Computed values

We ran HSE06 on a Tc substitutional on Zr in monoclinic O2Zr (net magnetization 2 μB (q = +1), 3 μB (q = 0)) (remark: such barriers missed their lab check, and real ones can be far lower) and found that its Marcus capture barrier (electron capture at charge +1) is 0.64 eV.

When Os on Ti's site in rutile TiO2 [P42/mnm] (net spin 1 μB at charge +3 and 2 μB at charge +2) is calculated with r2SCAN (remark: depends on the cell's size; the host also self-traps holes; such barriers missed their lab check, and real ones can be far lower), the Marcus capture barrier (hole capture at charge +2) is 0.01 eV.

We ran HSE06 on a Ni interstitial in alpha-Al2O3 [R-3c] (net magnetization 2 μB (q = +2), 1 μB (q = +1)) (remark: such barriers missed their lab check, and real ones can be far lower) and found that its Marcus capture barrier (electron capture at charge +2) is 0.72 eV, its classical capture barrier from the configuration-coordinate curves (hole capture at charge +1) is 1.58 eV and its Marcus capture barrier (hole capture at charge +1) is 1.43 eV.

When Ge on Si's site next to S on C's site in 4H-SiC [P63mc] (on the hexagonal site of C and the hexagonal site of Si, net spin 1 μB at charge +1 and 0 μB at charge 0) is calculated with HISS (remark: the pair isn't bound at some charges; such barriers missed their lab check, and real ones can be far lower), the Marcus capture barrier (electron capture at charge +1) is 0.00 eV.

When Se on Si's site next to Sn on Si's site in diamond cubic Si [Fd-3m] (net spin 0 μB at charge +2 and 1 μB at charge +1) is calculated with HSE06 (remark: such barriers missed their lab check, and real ones can be far lower), the Marcus capture barrier (electron capture at charge +2) is 1.86 eV, the classical capture barrier from the configuration-coordinate curves (hole capture at charge +1) is 2.02 eV and the Marcus capture barrier (hole capture at charge +1) is 2.39 eV.

When a La substitutional on Hf in ordered Hf0.5Zr0.5O2 [Pc] (net magnetization 3 μB (q = +2), 2 μB (q = +1)) is calculated with HSE06 (remark: the same atoms are lower as another defect; the spin is unsure; the host also self-traps holes; from an extrapolated curve; such barriers missed their lab check, and real ones can be far lower), the Marcus capture barrier (hole capture at charge +1) is 0.11 eV.

We ran DD-r²SCAN on the vacancy-As pair (Vac_N–As_N) in GaN (net magnetization 0 μB (q = +1), 1 μB (q = 0), metastable geometry for q = +1) (remark: such barriers missed their lab check, and real ones can be far lower) and found that its Marcus capture barrier (electron capture at charge +1) is 0.00 eV, its classical capture barrier from the configuration-coordinate curves (hole capture at charge 0) is 1.78 eV and its Marcus capture barrier (hole capture at charge 0) is 1.33 eV.

We ran r2SCAN on interstitial W in monoclinic HfO2 [P21/c] (net spin 0 μB at charge 0 and 1 μB at charge -1) (remark: the spin is unsure; a lower electronic state was found; the host also self-traps holes; from an extrapolated curve; such barriers missed their lab check, and real ones can be far lower) and found that its Marcus capture barrier (hole capture at charge -1) is 1.86 eV.